With DFT (PBEsol), we obtain for F interstitial at the 60° 1/2⟨110⟩ dislocation in iridium in Fm-3m (slip vector 1/2⟨110⟩ on (111), line sense along ⟨110⟩, one defect per 8.1 Å of dislocation length) a dNN(F) in the bulk of 1.99 angstrom and a Löwdin charge of F in the bulk of -0.38 e.

Calculations on F interstitial at the 30° Shockley partial dislocation in germanium in Fd-3m (Burgers vector 1/6⟨112⟩, line along ⟨110⟩, glide plane (111), core structure: glide set, with its core atoms paired along the line, one defect per 16.1 Å of line) with r2SCAN meta-GGA yield a nearest-neighbor distance of F at the dislocation core, charge state -1 of 1.96 angstrom, a q_Löwdin(F) at the dislocation core, defect charge q = -1 of -0.57 e, a lowest-energy site to core center distance (q = -1) of 0.4 angstrom and an excess Voronoi volume of its most stable site in the clean dislocation core, for charge state -1 of 4.9 %.